Computed values

| crystal | case | theory | Bader partial charge on the reacting Mo atom in the transition-state structure [e] | Bader partial charge on the reacting C atom in the transition-state structure [e] | Bader partial charge on the reacting H atom in the transition-state structure [e] |
|---|---|---|---|---|---|
| clean Mo(110) | reaction Mo(PhEt)2 → C16H19Mo* + H* (by C-H scission; Mo(PhEt)2 = bis(ethylbenzene)molybdenum) at a full inhibitor layer of (dimethylamino)trimethylsilane (bound by SiMe3(NMe2) → SiC5H14N* + ½ H2; 2.0 per nm²), less one molecule per cell,, 1.54 nm² surface unit cell | r²SCAN+rVV10 | 0.30 | -0.39 | -0.17 |